[optB88-vdW//rev-vdW-DF2] the reaction CoH(PF3)4* → Co(PF3)4* + H* on Co/Si-terminated CoSi(100) precovered with 5.1 P per nm², 1.56 nm² cell (remark: the same calculation in rev-vdW-DF2 missed its lab check on clean surfaces' barriers; the surface itself rearranges): reverse activation barrier from the separately adsorbed products = 0.50 eV
[HSE06] wurtzite AlN (space group P63mc), C on N's site next to C on N's site, charge +3, spin 1/2, about Cs symmetry, nucleus: N with 5 Al at 1.87 to 2.19 Å, 4.34 Å from the atom with the most spin: principal ¹⁴N hyperfine value (smallest in size) = 2.54 MHz, principal ¹⁴N hyperfine value (middle in size) = 2.60 MHz, principal ¹⁴N hyperfine value (largest in size) = 5.09 MHz, core-polarization part of the isotropic ¹⁴N hyperfine coupling = -0.72 MHz
[RPBE//rev-vdW-DF2] the reaction N2H4* → 2 NH2* on Mo(110) precovered with 12.5 CO per nm², 1.12 nm² cell (remark: the reactant is unbound in this method, so this means little): activation barrier from the adsorbed reactant = 1.30 eV
[PBEsol ΔSCF on r2SCAN+rVV10 geometries] clean anatase TiO2(101), surface Ti atom (bonded to 5 O, and to Cl of the adsorbate; 0.8 Å below the adsorbate-free surface's top heavy atom) beside intact adsorbed Si2Cl6, coverage 0.86 per nm² (remark: its lab check passed, but had no case like this; its calibration, in a metal, may not carry over; at best metastable, as a reacted form is lower; less sure for a transition metal in a compound): core-level Ti 2p3/2 binding energy (from the vacuum level of the adsorbate-free surface, calibrated to one measured line) = 462.84 eV
[optB88-vdW on rev-vdW-DF2 geometries] uncoated θ-TaN(0001) whose outermost layer is Ta, ordered monolayer of the amine C4H11N (R-NH2 → RNH2*, R = butyl), 5.38 molecules per nm², 2 per cell (remark: this kind of calculation missed its lab check; such changes were mostly too negative; noisy by about 0.05 eV): change in work function on coating = -3.15 eV
[r2SCAN+rVV10] a shorted capacitor of polar (Pca21) Hf0.5Zr0.5O2 (001) between Ti-ended TiN(111) electrodes, 8 cation planes thick, ordered alloy, rock-salt TiN strained to fit the film, abrupt single-domain model, polarization counted from cubic fluorite, with Ta in place of all the outermost cations and 1/2 O added for each outermost cation at its top interface, polarized toward the top interface, at the interface that the polarization points toward (remark: not checked against measurements): areal density of contacts from the film's O to the electrode's Ti = 21.5 per nm², shortest length of contacts from the film's O to the electrode's Ti = 1.99 Å, mean length of contacts from the film's O to the electrode's Ti = 2.15 Å, areal density of contacts from the film's Ta to the electrode's Ti = 26.5 per nm², shortest length of contacts from the film's Ta to the electrode's Ti = 2.67 Å, mean length of contacts from the film's Ta to the electrode's Ti = 3.12 Å
[ωB97M-V/SMD//B3LYP-D4] the first transition state in the aqueous cleavage of the Si-O bond of Si(OSiH3)F2-OSiH3 (a cluster model of SiO2) by F⁻, 6 further explicit waters, etchant at 1 mol/L, associative path; at this point: Si-F forms: Si-O Wiberg bond order (bond to the leaving group) = 0.75, intrinsic atomic orbital charge on the central Si = 2.03 e, intrinsic atomic orbital charge on the leaving O = -1.01 e, Si-F Wiberg bond order (forming bond) = 0.15
[HSE06 on r2SCAN geometries] scandium mononitride (space group Fm-3m, No. 225), in tension along [100], other stresses relaxed (remark: past the first instability in r2SCAN; on a coarse k-mesh that may miss the band edges): band gap (at r2SCAN's highest stress) = 1.20 eV
[r2SCAN+rVV10] bare (110) face of GaAs, Cl atom (bonded to Zr; one of 2 alike) of intact adsorbed ZrCl4, coverage 0.74 per nm²: bond length Cl-Zr = 2.33 Å, height above the adsorbate-free surface's top heavy atom = 3.6 Å
[rev-vdW-DF2] the reaction Al(CH3)3* → Al(CH3)2* + CH3* on Al/Sc-terminated Al3Sc(111) precovered with 4.3 N(CH3)2 per nm², 1.16 nm² cell (remark: this method missed its lab check on clean surfaces' barriers; the saddle has no imaginary mode on a rigid slab; the layer rearranges into a higher form than its reference, and a lower one may exist; the barrier may be too low, as DFT didn't follow the whole path; it binds differently on the clean surface): energy of the transition state less that on the clean surface, both relative to the gas = 1.22 eV
[RPBE on r2SCAN geometries] fluorinated monoclinic HfO2(-111), with 18.3 F per nm², one impact of a neutral 50 eV Ar atom, incident along the normal, aimed at a point 0.1 Å from the middle of the widest gap between the top atoms, on a line that passes 1.73 Å from F 1.0 Å above the top and 1.85 Å from F 0.3 Å above the top, slab at 0 K (remark: not checked against measurements; one trajectory, not a mean): lasting energy change (of the relaxed slab and whatever left it, at rest, over the untouched slab and the free projectile) = 0.94 eV
[harmonic transition-state theory on r2SCAN+rVV10//rev-vdW-DF2] reaction NiCp(NO)* → Ni(NO)* + (Cp)* on Al-terminated NiAl(100) (remark: the same calculation in rev-vdW-DF2 missed its lab check on barriers; it probably has a faster way to split; no saddle, and the path may rise further): log10 of the backward rate constant in s⁻¹ (300 °C, per site at unit coverages) = 7.1, log10 of the reaction probability per collision from the gas (300 °C) = 0.0
[ωB97M-V/SMD//B3LYP-D4 with no outer waters] aqueous conversion of [Mn(NO3)2(H2O)4] (pentagonal bipyramidal, sextet, ligand bound by 3 O) to [Mn(NO3)2(H2O)2] (octahedral, sextet, ligand bound by 4 O), balanced by liquid water; ligand, in any protonation state: nitrate (remark: not checked against measurements): standard Gibbs energy change at 25 °C = 10.2 kJ/mol
[HSE06] a regular Si atom (as a self-trapping site) near the interface of SiO2 on Si3N4, 2.4 Å into the amorphous Si3N4 from interface 1, at a site bonded to 4 N (remark: one site in one model; this method missed its lab check): isotropic Si-29 hyperfine coupling of the atom with the most spin (charge state -1) = -1051.6 MHz
[PBE0-D3(BJ)/SMD//B3LYP-D4] the aqueous cleavage of the Si-C bond of Si(OH)3-C6H5 (a cluster model of a low-k film, as made or after a plasma) by OH⁻, 3 further explicit waters, etchant at 1 mol/L, associative path (remark: this method missed its lab check; the change with temperature is unreliable; B3LYP-D4 and ωB97M-V disagree, so the saddle may be misplaced): log10 of the Eyring rate per bond in s⁻¹ (80 °C, 1 mol/L of etchant) = -5.4
[r²SCAN] ZrN (space group Fm-3m), under a constant hydrostatic tension of 2 GPa, in tension along [111], other stresses relaxed, stress and strain counted from the hydrostatic state (remark: past the first instability in r2SCAN): transverse strain (along [1-10], at 35% tensile strain) = -3.9 %, transverse strain (along [1-10], at 37.5% tensile strain) = -3.8 %, transverse strain (along [1-10], at 40% tensile strain) = -3.7 %, transverse strain (along [1-10], at 42.5% tensile strain) = -3.8 %, transverse strain (along [1-10], at 45% tensile strain) = -3.8 %, transverse strain (along [1-10], at 47.5% tensile strain) = -4.0 %